formula  space group  system  functional  result
Al3Pd4Hf  R-3m, #166  -  r²SCAN  a-axis length 4.413 angstrom; cell length c 21.76 angstrom
ZrGeO4  C2/c  Na substituting for Zr, 1 in 4  PBEsol+SOC  net spin magnetic moment per cell 2.999 μB; maximum atom-resolved spin moment 0.508 μB; largest orbital moment magnitude on any atom 0.004 μB